When a top In atom (originally bonded to 5 O) carrying 1 SCH3 (the surface has 1 H on its O atoms) on clean bixbyite In2O3(111) (1.78 nm² cell) is calculated with r2SCAN+rVV10 (remark: a state may be metastable), the summed ligand Bader charge is -0.43 e, the displacement of the In atom toward the vacuum is 0.02 angstrom and the remaining back-bond count of the In atom to the surface is 4.